DFT results

| crystal | symmetry | case | functional | remark | result |
|---|---|---|---|---|---|
| orthorhombic ordered In₀.₅Ga₀.₅N | No. 26 | interstitial Al | r²SCAN | - | volume occupied by a single inserted Al atom 22.5 Å3; net spin moment change of the simulation cell after inserting one aluminum atom 0.00 μB |
| Zn2SiO4 | Pbca | interstitial Al | r²SCAN | with one Zn atom pushed out of its site | volume occupied by a single inserted Al atom 25.6 Å3 |
| trigonal CO₂Ti₆ | No. 162 | interstitial Al | r²SCAN | with one C atom pushed out of its site | volume occupied by a single inserted Al atom 23.2 Å3 |
| InIr2O6 | P21/m | interstitial Al | r²SCAN | - | volume occupied by a single inserted Al atom 14.2 Å3; net spin moment change of the simulation cell after inserting one aluminum atom 1.01 μB |